DFT results

Crystal  Case  Theory  Remark  Result
gaseous Ti(CH3)2Cp2  10 Pa in 100 Pa of N2  unimolecular rate theory on PBE0-D3(BJ)  the same calculation in ωB97M-V missed its lab check on main-group rates  log10 of an upper bound on the total one-step unimolecular decomposition rate in s⁻¹ (100 °C) -3.8; log10 of an upper bound on the total one-step unimolecular decomposition rate in s⁻¹ (200 °C) 1.0; log10 of an upper bound on the total one-step unimolecular decomposition rate in s⁻¹ (300 °C) 4.1; log10 of an upper bound on the total one-step unimolecular decomposition rate in s⁻¹ (400 °C) 6.0; temperature at which an upper bound on the total one-step unimolecular decomposition rate reaches 0.01 s⁻¹ 130 °C
gaseous Ti(CH3)Cl3  10 Pa in a N2 background of 100 Pa  unimolecular rate theory on PBE0-D3(BJ)  the same calculation in ωB97M-V missed its lab check on main-group rates  log10 of an upper bound on the total one-step unimolecular decomposition rate in s⁻¹ (100 °C) -11.8; log10 of an upper bound on the total one-step unimolecular decomposition rate in s⁻¹ (200 °C) -5.9; log10 of an upper bound on the total one-step unimolecular decomposition rate in s⁻¹ (300 °C) -2.3; log10 of an upper bound on the total one-step unimolecular decomposition rate in s⁻¹ (400 °C) 0.0; temperature at which an upper bound on the total one-step unimolecular decomposition rate reaches 0.01 s⁻¹ 310 °C
gaseous TaI3  10 Pa in 100 Pa of N2  unimolecular rate theory on CCSD(T)//PBE0-D3(BJ)  the same calculation in ωB97M-V missed its lab check on main-group rates; a ground state's spin is unsure  log10 of an upper bound on the total one-step unimolecular decomposition rate in s⁻¹ (100 °C) -29.9; log10 of an upper bound on the total one-step unimolecular decomposition rate in s⁻¹ (200 °C) -21.0; log10 of an upper bound on the total one-step unimolecular decomposition rate in s⁻¹ (300 °C) -15.3; log10 of an upper bound on the total one-step unimolecular decomposition rate in s⁻¹ (400 °C) -11.3
gaseous HI  10 Pa in a N2 background of 100 Pa  unimolecular rate theory on PBE0-D3(BJ)  the same calculation in ωB97M-V missed its lab check on main-group rates  log10 of an upper bound on the total one-step unimolecular decomposition rate in s⁻¹ (100 °C) -32.6; log10 of an upper bound on the total one-step unimolecular decomposition rate in s⁻¹ (200 °C) -24.3; log10 of an upper bound on the total one-step unimolecular decomposition rate in s⁻¹ (300 °C) -18.9; log10 of an upper bound on the total one-step unimolecular decomposition rate in s⁻¹ (400 °C) -15.1
gaseous WF3  10 Pa in a N2 background of 100 Pa  unimolecular rate theory on PBE0-D3(BJ)  the same calculation in ωB97M-V missed its lab check on main-group rates; spin-orbit coupling is treated only roughly; a ground state's spin is unsure  log10 of an upper bound on the total one-step unimolecular decomposition rate in s⁻¹ (100 °C) -61.3; log10 of an upper bound on the total one-step unimolecular decomposition rate in s⁻¹ (200 °C) -45.5; log10 of an upper bound on the total one-step unimolecular decomposition rate in s⁻¹ (300 °C) -35.3; log10 of an upper bound on the total one-step unimolecular decomposition rate in s⁻¹ (400 °C) -28.2
gaseous Ru(C6H6)(chd)  10 Pa in 100 Pa of N2, chd: 1,3-cyclohexadiene  unimolecular rate theory on ωB97M-V//PBE0-D3(BJ)  this method missed its lab check on main-group rates; faster routes may be missing; unsure, as CCSD(T) disagrees  log10 of an upper bound on the total one-step unimolecular decomposition rate in s⁻¹ (100 °C) -22.8; log10 of an upper bound on the total one-step unimolecular decomposition rate in s⁻¹ (200 °C) -14.0; log10 of an upper bound on the total one-step unimolecular decomposition rate in s⁻¹ (300 °C) -8.3; log10 of an upper bound on the total one-step unimolecular decomposition rate in s⁻¹ (400 °C) -4.3; temperature at which an upper bound on the total one-step unimolecular decomposition rate reaches 0.01 s⁻¹ 475 °C
gaseous H2O  10 Pa in a N2 background of 100 Pa  unimolecular rate theory on ωB97M(2)//PBE0-D3(BJ)  the same calculation in ωB97M-V missed its lab check on main-group rates  log10 of an upper bound on the total one-step unimolecular decomposition rate in s⁻¹ (100 °C) -60.2; log10 of an upper bound on the total one-step unimolecular decomposition rate in s⁻¹ (200 °C) -45.7; log10 of an upper bound on the total one-step unimolecular decomposition rate in s⁻¹ (300 °C) -36.3; log10 of an upper bound on the total one-step unimolecular decomposition rate in s⁻¹ (400 °C) -29.6
gaseous CoO  10 Pa in a N2 background of 100 Pa  unimolecular rate theory on ωB97M(2)//PBE0-D3(BJ)  the same calculation in ωB97M-V missed its lab check on main-group rates  log10 of an upper bound on the total one-step unimolecular decomposition rate in s⁻¹ (100 °C) -50.8; log10 of an upper bound on the total one-step unimolecular decomposition rate in s⁻¹ (200 °C) -38.7; log10 of an upper bound on the total one-step unimolecular decomposition rate in s⁻¹ (300 °C) -30.8; log10 of an upper bound on the total one-step unimolecular decomposition rate in s⁻¹ (400 °C) -25.2